DFT results

Ruthenium atoms randomly occupying rhodium lattice sites in elemental rhodium (Fm-3m) (defect-to-lattice-site ratio 12.0:100) was studied in DFT (PBEsol), where its density ρ equals 12.7 g/cm3 and its ΔV/V_0 vs. the defect-free crystal with equal site count (uncertainty ≥ 0.5 percentage points) equals -0.2 %.

Al0.75Sc0.25N in the flat-layer P6_3/mmc-type hexagonal structure (planarity imposed), with Zn on 2.08% and Zr on 2.08% of cation sites (zero external stress, random alloy modelled by one Al34Sc12ZrZnN48 SQS) was studied in r2SCAN meta-GGA (remark: not checked against measurements), where its cell length a equals 3.408 Å and its c equals 4.292 Å.

the reaction Ru(cymene)(chd)* → Ru(cyclo[CH2CHCHCHCHCH])(cymene)* + H* on Ru(0001) precovered with 5.0 O per nm² (1.59 nm² cell, chd: 1,3-cyclohexadiene, cymene: p-cymene) was studied in harmonic transition-state theory on r2SCAN+rVV10//rev-vdW-DF2 (remark: the same calculation in rev-vdW-DF2 missed its lab check on clean surfaces' barriers; any barrier to entering the layer is left out; may be too fast, as any rise to the separated fragments isn't counted), where its log10 of the probability of reaction per impinging gas molecule at 300 °C, provided the layer does not block it equals 0.0.

the aqueous cleavage of the Si-O bond of Si(C(CH3)3)(CH3)2-OSiH3 (a cluster model of a silylated oxide or low-k film) by H3PO4 (3 further explicit waters, etchant at 1 mol/L, direct path with no adduct) was studied in PBE0-D3(BJ)/SMD//B3LYP-D4 (remark: this method missed its lab check), where its Gibbs free energy of activation ΔG‡ at 25 °C for the greatest climb from the reactants or any previously reached minimum equals 134.0 kJ mol⁻¹ and its log₁₀(k_TST/s⁻¹) per bond (25 °C, [etchant] = 1 M) equals -10.7.

Vacancy-mediated migration of Be in tantalum disilicide (P6_222) (on the Si sublattice, in a pair with one Si vacancy) was studied in optB86b-vdW on r2SCAN geometries (remark: the same calculation in r2SCAN missed its lab check), where its activation energy for diffusion with a frozen-in vacancy concentration equals 0.94 eV.

the reaction SiH2Cl2* → SiHCl2* + H* on Ni/Si-terminated NiSi(111) precovered with 2.6 PF3 per nm² (1.16 nm² cell) was studied in r2SCAN+rVV10//rev-vdW-DF2 (remark: the same calculation in rev-vdW-DF2 missed its lab check on clean surfaces' barriers; the barrier may be too high, as the path starts above the reactants' lowest state; the layer rearranges into a higher form than its reference, and a lower one may exist), where its forward barrier E_a,fwd, referenced to the adsorbed reactant equals 0.62 eV, its activation barrier for the back reaction starting from separately adsorbed products equals 2.17 eV and its apparent activation energy relative to the gas-phase reactant equals 0.19 eV.

Y on Hf's site next to interstitial H in HfZrO4 (Pc) (polar orthorhombic phase, Hf and Zr in alternate (001) planes, charge +1, spin 1/2, about C1 symmetry, nucleus: O with 2 Zr at 2.08 to 2.15 Å, 1 Hf at 2.17 Å and 1 Y at 3.06 Å, 2.74 Å from the atom with the most spin) was studied in r2SCAN on HSE06 geometries (remark: in a test radical the isotropic part was over 25% off the all-electron value), where its ¹⁷O A_iso equals -10.7 MHz and its anisotropic ¹⁷O hyperfine coupling constant b (A∥ = a + 2b) equals -10.1 MHz.

An added S atom (bonded to 1 As at 2.39 Å, 1 Ga at 2.52 Å and 1 In at 2.54 Å; 1.3 Å into the In0.5Ga0.5As from the interface) at an As dangling bond (backed by one As, one Ga and one In) with S in place of the As (charge 0; 1.3 Å into the In0.5Ga0.5As from the interface) in a stack of As-terminated In0.5Ga0.5As(001) capped with Al2O3 was studied in HSE06 hybrid DFT (remark: one small model of the interface; the alloy is an ordered stand-in), where its S IAO charge (ground state) equals -0.27 e.